Relaxed structures from a DFT study of In on Ga's site at the perfect screw dislocation in GaP (F-43m)

They can include metastable forms and reference structures, such as a clean host or a free molecule. Learned potentials proposed many of the starting structures, and made any amorphous part.

The defect in the dipole's cell (Ga287InP288, charge +1, net moment 1 μB), relaxed in r2SCAN:
576
Lattice="20.4179 -18.8984 1.9269 19.8643 18.8984 -1.9277 0 0 15.4207" pbc="T T T"
Ga 28.943 9.846 -0.94
P 13.31 8.983 -0.717
P 26.704 9.103 -0.729
Ga 13.305 6.623 -0.646
Ga 15.535 9.782 -0.574
Ga 24.45 13.036 -0.575
P 17.795 5.887 -0.483
P 24.48 5.95 -0.544
Ga 20.014 6.698 -0.468
P 20.008 9.057 -0.509
Ga 22.231 9.867 -0.547
P 15.534 12.143 -0.541
P 22.224 12.227 -0.489
Ga 17.754 12.955 -0.455
Ga 17.822 3.53 -0.342
P 17.732 15.315 -0.314
Ga 19.945 16.137 -0.286
Ga 39.156 0.386 0.024
P 19.874 18.491 -0.029
Ga 5.567 0.459 0.098
P 24.705 -3.516 0.383
Ga 13.576 -2.841 0.368
P 5.476 2.805 0.371
Ga 34.611 3.509 0.422
Ga 26.938 -2.734 0.482
P 32.356 2.776 0.612
Ga 7.701 3.553 0.61
Ga 11.35 -6.049 0.742
P 11.394 -3.732 0.662
P 7.701 5.924 0.713
P 29.222 -6.679 0.815
Ga 30.079 6.699 0.867
P 30.081 9.057 0.942
Ga 9.933 6.666 1.03
P 9.939 9.034 0.951
P 9.089 -6.695 1.072
Ga 31.44 -5.898 1.144
P 31.413 -3.486 1.224
Ga 27.795 3.676 1.23
P 27.826 6.004 1.164
Ga 12.177 9.782 1.161
Ga 25.587 9.889 1.238
P 12.237 2.678 1.295
P 14.438 5.855 1.324
P 25.59 12.253 1.308
Ga 16.663 6.654 1.422
Ga 23.358 6.732 1.393
P 16.658 9.015 1.37
P 23.358 9.091 1.365
Ga 18.88 9.823 1.419
Ga 14.411 12.918 1.376
P 4.556 -3.499 1.519
Ga 33.675 -2.822 1.536
Ga 6.768 -2.661 1.451
P 10.303 -0.552 1.503
P 25.608 2.811 1.519
Ga 14.452 3.493 1.469
P 21.139 5.92 1.468
P 18.872 12.183 1.466
Ga 21.092 12.994 1.462
P 18.946 2.74 1.621
Ga 21.156 3.561 1.604
P 21.061 15.352 1.614
Ga 12.441 0.354 1.846
Ga 25.57 0.46 1.846
P 33.578 -0.483 1.942
P 16.821 -0.435 1.95
P 23.406 -0.38 1.917
Ga 2.201 0.421 1.925
Ga 19.023 0.388 1.899
P 6.689 -0.324 2.005
Ga 35.801 0.362 1.953
P 19.225 -16.157 2.203
Ga 21.442 -15.338 2.218
P 21.336 -3.546 2.206
Ga 16.885 -2.791 2.191
Ga 23.548 -2.731 2.247
P 14.673 -3.603 2.315
P 35.735 2.712 2.297
Ga 4.363 3.584 2.311
P 21.416 -12.978 2.352
Ga 16.95 -12.234 2.395
Ga 23.64 -12.175 2.425
P 16.937 -9.874 2.446
Ga 19.162 -9.073 2.399
P 19.148 -6.712 2.351
Ga 14.684 -5.961 2.444
Ga 21.369 -5.906 2.358
P 14.721 -13.029 2.49
P 23.636 -9.811 2.454
P 25.863 -6.644 2.515
P 28.124 -3.491 2.542
Ga 10.197 -2.799 2.499
Ga 25.861 -9.009 2.584
P 8.825 2.884 2.624
Ga 31.237 3.546 2.65
Ga 12.459 -9.102 2.652
P 12.46 -6.749 2.667
Ga 28.105 -5.877 2.692
P 31.215 5.9 2.739
Ga 8.746 0.564 2.897
Ga 28.948 9.861 2.92
P 11.079 5.868 3.023
P 32.6 -6.755 3.068
Ga 7.963 -5.858 3.059
P 28.969 2.906 3.099
Ga 11.078 3.495 3.121
Ga 26.703 6.746 3.14
P 13.299 9.014 3.138
P 26.711 9.103 3.138
P 7.988 -3.483 3.22
Ga 30.334 -2.813 3.237
Ga 28.783 0.619 3.248
Ga 13.307 6.646 3.21
P 24.48 5.955 3.316
P 20.005 9.05 3.344
Ga 15.532 9.789 3.282
Ga 22.228 9.86 3.308
P 15.528 12.15 3.315
Ga 24.449 13.028 3.275
P 34.822 -3.623 3.435
Ga 24.485 3.6 3.446
P 17.789 5.875 3.371
Ga 20.009 6.69 3.386
P 22.224 12.219 3.364
Ga 17.749 12.96 3.401
Ga 3.41 -2.724 3.503
P 15.588 2.701 3.455
Ga 17.809 3.515 3.514
P 17.723 15.321 3.545
Ga 37.033 -2.795 3.555
P 22.279 2.778 3.551
Ga 19.937 16.141 3.574
P 3.269 -0.378 3.833
P 20.142 -0.408 3.848
P 26.745 -0.357 3.784
P 36.985 -0.437 3.811
Ga 15.628 0.356 3.819
Ga 22.326 0.425 3.821
P 19.86 18.496 3.842
P 13.383 -0.459 3.919
Ga 5.449 0.427 3.917
Ga 32.598 0.376 3.95
Ga 39.186 0.388 3.853
P 22.565 -16.124 4.122
P 18.007 -3.581 4.131
Ga 20.216 -2.762 4.106
Ga 18.097 -15.376 4.162
P 24.686 -3.509 4.238
Ga 13.524 -2.808 4.223
P 5.487 2.797 4.228
P 18.069 -13.014 4.302
Ga 20.294 -12.206 4.288
P 20.283 -9.844 4.328
P 22.497 -6.677 4.31
Ga 18.03 -5.939 4.273
Ga 26.904 -2.711 4.33
P 30.468 -0.573 4.311
Ga 34.606 3.505 4.287
P 24.76 -12.955 4.358
Ga 15.817 -9.103 4.391
Ga 22.508 -9.041 4.367
P 15.811 -6.745 4.357
Ga 24.722 -5.876 4.4
Ga 13.597 -12.254 4.466
Ga 26.985 -12.172 4.53
P 13.592 -9.901 4.532
P 26.984 -9.813 4.535
P 11.278 -3.507 4.498
P 32.381 2.697 4.467
Ga 7.69 3.67 4.506
Ga 11.3 -5.9 4.591
P 7.684 6 4.582
P 29.231 -6.707 4.675
Ga 30.073 6.692 4.727
Ga 29.221 -9.07 4.755
P 9.942 9.042 4.809
P 30.076 9.052 4.796
P 9.08 -6.671 4.934
Ga 9.938 6.678 4.884
Ga 31.493 -6.06 4.995
P 27.84 5.936 5.028
Ga 12.18 9.78 5.049
P 31.538 -3.736 5.073
Ga 27.819 3.572 5.147
Ga 25.576 9.892 5.091
P 12.225 2.629 5.18
P 14.432 5.837 5.176
P 16.657 9.007 5.22
P 23.353 9.088 5.221
P 25.575 12.248 5.166
Ga 14.41 12.919 5.24
Ga 6.788 -2.698 5.279
Ga 14.444 3.468 5.332
P 21.134 5.92 5.323
Ga 16.658 6.644 5.276
Ga 23.352 6.729 5.252
Ga 18.88 9.821 5.271
P 18.876 12.183 5.316
Ga 21.099 12.997 5.314
P 4.563 -3.513 5.366
Ga 33.724 -2.846 5.374
P 25.603 2.805 5.379
Ga 8.718 0.521 5.513
P 18.944 2.74 5.473
Ga 21.154 3.563 5.459
P 21.074 15.357 5.462
P 33.789 -0.488 5.729
P 16.816 -0.442 5.746
Ga 19.009 0.386 5.725
Ga 25.648 0.463 5.698
P 6.58 -0.373 5.792
P 23.453 -0.374 5.772
Ga 2.201 0.421 5.813
Ga 35.943 0.366 5.794
Ga 12.352 0.317 5.915
Ga 16.875 -2.795 6.032
P 19.23 -16.157 6.054
Ga 21.444 -15.342 6.069
P 14.665 -3.611 6.139
P 21.338 -3.544 6.069
Ga 23.55 -2.724 6.113
P 35.761 2.706 6.146
P 21.419 -12.982 6.205
P 19.149 -6.712 6.212
Ga 21.37 -5.905 6.216
Ga 4.361 3.583 6.151
Ga 16.947 -12.236 6.254
Ga 23.641 -12.178 6.281
P 16.936 -9.876 6.307
P 23.631 -9.818 6.309
Ga 19.161 -9.072 6.257
Ga 14.68 -5.969 6.285
P 14.719 -13.035 6.358
Ga 25.86 -9.033 6.435
P 25.851 -6.669 6.364
P 28.089 -3.53 6.365
P 8.821 2.759 6.413
Ga 12.454 -9.107 6.476
P 12.452 -6.749 6.464
Ga 28.084 -5.898 6.534
Ga 31.183 3.512 6.517
Ga 10.196 -2.893 6.568
P 30.444 -0.593 6.601
P 31.206 5.878 6.588
Ga 28.942 9.847 6.776
Ga 7.943 -5.871 6.928
Ga 30.341 -2.924 6.89
P 10.291 -0.57 6.909
P 11.066 5.861 6.873
P 32.599 -6.759 6.982
P 28.96 2.763 7.03
Ga 11.039 3.495 6.95
Ga 26.695 6.75 6.971
P 13.311 8.978 6.992
P 26.703 9.101 6.98
P 7.948 -3.51 7.107
Ga 13.305 6.619 7.064
Ga 15.536 9.776 7.134
Ga 24.449 13.037 7.135
P 17.794 5.886 7.228
P 24.478 5.946 7.169
Ga 20.013 6.697 7.243
P 20.006 9.057 7.202
Ga 22.23 9.867 7.163
P 15.539 12.134 7.163
P 22.224 12.228 7.222
P 34.817 -3.62 7.309
P 15.613 2.708 7.317
Ga 24.486 3.589 7.314
Ga 17.756 12.952 7.254
Ga 37.029 -2.798 7.423
Ga 3.425 -2.716 7.352
P 22.274 2.776 7.405
Ga 17.821 3.53 7.37
P 17.738 15.312 7.395
Ga 19.95 16.135 7.424
Ga 32.508 0.32 7.56
P 3.355 -0.367 7.694
P 20.111 -0.405 7.696
P 26.707 -0.381 7.669
P 36.976 -0.443 7.71
Ga 15.789 0.366 7.671
Ga 22.312 0.421 7.658
Ga 39.17 0.387 7.733
P 19.884 18.49 7.678
P 13.64 -0.486 7.757
Ga 5.57 0.459 7.807
Ga 28.84 0.526 7.932
P 22.561 -16.121 7.982
Ga 18.109 -15.369 8.017
P 17.989 -3.576 7.985
Ga 20.201 -2.76 7.958
Ga 20.298 -12.206 8.141
Ga 18.019 -5.937 8.128
P 24.695 -3.522 8.092
Ga 13.576 -2.841 8.08
P 5.476 2.805 8.082
Ga 34.592 3.474 8.123
P 18.075 -13.012 8.156
P 24.762 -12.954 8.217
P 20.285 -9.846 8.183
Ga 15.805 -9.101 8.247
Ga 22.509 -9.043 8.222
P 15.796 -6.74 8.213
P 22.498 -6.682 8.165
Ga 26.915 -2.711 8.181
Ga 13.58 -12.247 8.322
Ga 24.722 -5.883 8.253
P 32.367 2.633 8.284
Ga 7.701 3.551 8.32
Ga 26.982 -12.154 8.414
P 13.572 -9.881 8.388
P 26.985 -9.798 8.403
P 11.394 -3.732 8.373
P 7.701 5.922 8.424
P 29.223 -6.689 8.526
Ga 11.349 -6.049 8.454
Ga 29.227 -9.06 8.613
Ga 30.078 6.694 8.577
Ga 9.932 6.663 8.74
P 9.938 9.029 8.662
P 30.082 9.055 8.653
P 9.087 -6.694 8.784
Ga 31.448 -5.934 8.858
P 31.437 -3.542 8.938
Ga 27.826 3.677 8.94
P 27.825 6.006 8.871
Ga 12.179 9.77 8.875
Ga 25.585 9.891 8.945
P 12.237 2.678 9.006
P 14.438 5.856 9.036
P 25.589 12.255 9.017
Ga 16.662 6.655 9.133
Ga 23.357 6.733 9.103
P 16.656 9.015 9.082
P 23.357 9.092 9.075
Ga 18.879 9.823 9.13
Ga 14.412 12.909 9.074
P 4.556 -3.498 9.229
Ga 33.679 -2.823 9.223
Ga 6.768 -2.66 9.162
P 10.303 -0.551 9.213
P 25.627 2.797 9.228
Ga 14.451 3.493 9.181
P 21.138 5.92 9.179
P 18.871 12.184 9.178
Ga 21.091 12.995 9.174
P 18.946 2.741 9.334
Ga 21.156 3.561 9.316
P 21.06 15.352 9.327
P 33.554 -0.469 9.52
Ga 25.581 0.426 9.545
P 23.404 -0.383 9.626
Ga 2.208 0.421 9.635
Ga 12.441 0.354 9.557
Ga 19.021 0.389 9.614
Ga 35.796 0.358 9.634
P 16.82 -0.435 9.663
P 6.688 -0.323 9.716
P 19.229 -16.157 9.913
Ga 21.444 -15.338 9.928
P 21.331 -3.55 9.916
Ga 16.884 -2.791 9.903
P 14.672 -3.604 10.027
Ga 23.541 -2.731 9.955
P 35.733 2.704 10.002
Ga 4.363 3.584 10.022
P 21.416 -12.979 10.062
Ga 16.94 -12.249 10.105
Ga 23.639 -12.176 10.136
Ga 19.156 -9.079 10.109
P 19.144 -6.718 10.061
Ga 21.365 -5.91 10.067
P 14.71 -13.056 10.2
P 16.931 -9.886 10.156
P 23.634 -9.813 10.165
P 25.861 -6.648 10.223
Ga 14.683 -5.962 10.155
P 28.12 -3.499 10.231
Ga 10.197 -2.798 10.21
Ga 25.859 -9.012 10.294
P 8.825 2.884 10.335
Ga 31.223 3.504 10.339
Ga 12.458 -9.104 10.363
P 12.46 -6.75 10.378
Ga 28.099 -5.877 10.395
P 31.223 5.873 10.433
Ga 28.871 0.57 10.515
Ga 8.746 0.563 10.608
Ga 28.947 9.867 10.625
P 11.079 5.868 10.734
P 32.603 -6.772 10.784
Ga 7.962 -5.855 10.769
P 28.967 2.886 10.817
Ga 11.078 3.496 10.832
Ga 26.7 6.757 10.839
P 26.709 9.112 10.844
P 7.987 -3.481 10.931
Ga 30.339 -2.838 10.907
Ga 13.307 6.646 10.924
P 13.299 9.013 10.855
P 24.482 5.954 11.023
Ga 15.53 9.794 10.993
Ga 22.228 9.861 11.018
P 15.523 12.156 11.026
Ga 24.448 13.028 10.985
P 34.828 -3.635 11.119
Ga 24.494 3.596 11.137
P 17.788 5.876 11.083
Ga 20.009 6.691 11.097
P 20.005 9.051 11.056
P 22.223 12.22 11.075
Ga 17.746 12.962 11.112
Ga 3.409 -2.724 11.215
P 15.587 2.702 11.166
Ga 17.808 3.516 11.226
Ga 37.035 -2.797 11.261
P 22.285 2.779 11.261
P 17.717 15.323 11.257
Ga 19.933 16.142 11.286
P 3.268 -0.378 11.547
P 36.987 -0.438 11.499
P 26.834 -0.33 11.457
Ga 15.628 0.357 11.531
Ga 22.335 0.425 11.529
P 13.383 -0.458 11.63
P 20.148 -0.407 11.562
Ga 32.607 0.348 11.563
Ga 5.448 0.427 11.63
Ga 39.187 0.387 11.553
P 19.85 18.497 11.552
P 22.566 -16.124 11.834
P 18.009 -3.581 11.843
Ga 20.219 -2.762 11.816
P 30.463 -0.577 11.815
Ga 18.094 -15.38 11.87
P 24.692 -3.506 11.939
Ga 13.525 -2.807 11.933
P 5.487 2.797 11.939
P 18.067 -13.019 12.012
Ga 20.292 -12.208 11.998
P 20.281 -9.846 12.038
P 22.497 -6.677 12.018
Ga 18.031 -5.94 11.984
Ga 26.902 -2.675 12.002
Ga 34.605 3.498 11.992
P 24.759 -12.956 12.069
Ga 15.816 -9.106 12.1
Ga 22.507 -9.041 12.076
P 15.811 -6.747 12.067
Ga 24.722 -5.873 12.106
Ga 13.594 -12.262 12.171
Ga 26.984 -12.173 12.24
P 13.592 -9.907 12.241
P 26.982 -9.815 12.245
P 11.279 -3.505 12.208
P 32.387 2.672 12.161
Ga 7.691 3.67 12.217
Ga 11.3 -5.898 12.301
P 7.684 6.001 12.293
P 29.225 -6.711 12.381
Ga 30.074 6.699 12.411
Ga 29.219 -9.072 12.463
P 9.941 9.045 12.52
P 30.079 9.057 12.496
P 9.08 -6.666 12.642
Ga 9.937 6.68 12.595
Ga 31.486 -6.067 12.703
P 27.838 5.962 12.728
P 31.53 -3.746 12.766
Ga 27.82 3.607 12.787
Ga 12.177 9.788 12.763
Ga 25.577 9.893 12.801
P 12.225 2.63 12.891
P 14.432 5.838 12.888
P 16.656 9.012 12.932
P 23.354 9.088 12.931
P 25.575 12.249 12.877
Ga 6.787 -2.697 12.99
Ga 14.444 3.469 13.044
P 21.136 5.921 13.033
Ga 16.658 6.648 12.987
Ga 23.354 6.729 12.957
Ga 18.88 9.823 12.982
P 18.874 12.185 13.028
Ga 14.405 12.926 12.954
Ga 21.097 12.998 13.025
P 4.563 -3.513 13.078
Ga 33.729 -2.886 13.054
P 25.616 2.817 13.08
Ga 8.717 0.521 13.225
P 18.945 2.741 13.183
Ga 21.155 3.563 13.164
P 21.071 15.359 13.173
P 33.824 -0.545 13.308
Ga 25.686 0.471 13.339
Ga 19.013 0.387 13.435
P 6.579 -0.373 13.504
P 16.819 -0.441 13.457
P 23.484 -0.369 13.478
Ga 2.194 0.421 13.524
Ga 35.95 0.357 13.485
Ga 12.351 0.318 13.626
Ga 16.878 -2.794 13.742
P 19.226 -16.16 13.763
Ga 21.442 -15.344 13.779
P 14.667 -3.61 13.849
P 21.348 -3.54 13.779
Ga 23.563 -2.721 13.816
P 21.417 -12.984 13.915
P 19.152 -6.71 13.922
Ga 21.374 -5.902 13.926
P 35.751 2.701 13.857
Ga 4.359 3.584 13.862
Ga 16.946 -12.238 13.963
Ga 23.64 -12.18 13.991
P 16.936 -9.876 14.016
P 23.629 -9.82 14.018
Ga 19.162 -9.072 13.967
Ga 14.682 -5.968 13.994
P 14.718 -13.039 14.065
Ga 25.856 -9.036 14.144
P 25.844 -6.674 14.072
P 28.065 -3.545 14.058
P 30.336 -0.621 14.068
P 8.821 2.76 14.124
Ga 12.456 -9.104 14.181
P 12.453 -6.747 14.172
Ga 28.074 -5.907 14.241
Ga 31.216 3.555 14.195
Ga 10.197 -2.893 14.278
P 31.205 5.91 14.282
Ga 7.943 -5.87 14.637
Ga 30.304 -2.929 14.558
P 10.29 -0.569 14.62
P 11.066 5.863 14.584
P 32.593 -6.749 14.696
P 28.961 2.864 14.709
Ga 11.039 3.497 14.661
Ga 26.697 6.754 14.679
P 7.948 -3.51 14.817
P 34.804 -3.612 15.024
P 15.613 2.708 15.026
Ga 24.483 3.595 15.006
Ga 37.019 -2.796 15.136
Ga 3.423 -2.716 15.063
P 22.275 2.778 15.112
Ga 28.738 0.61 15.211
In 32.456 0.337 15.256
P 3.35 -0.367 15.405
P 20.123 -0.402 15.403
P 26.686 -0.391 15.404
P 36.956 -0.441 15.425
Ga 15.789 0.366 15.38
Ga 22.326 0.424 15.36
P 13.64 -0.486 15.466
P 22.559 -16.122 15.692
Ga 18.103 -15.372 15.727
P 17.994 -3.573 15.694
Ga 20.207 -2.757 15.666
Ga 18.023 -5.933 15.838
P 18.075 -13.013 15.866
P 24.762 -12.953 15.927
Ga 20.297 -12.206 15.851
P 20.286 -9.845 15.893
Ga 22.51 -9.042 15.932
P 15.799 -6.735 15.923
P 22.501 -6.679 15.876
Ga 13.588 -12.236 16.027
Ga 15.809 -9.096 15.956
Ga 24.726 -5.881 15.964
Ga 26.982 -12.151 16.125
P 13.575 -9.872 16.095
P 26.985 -9.794 16.114
Ga 29.228 -9.053 16.324
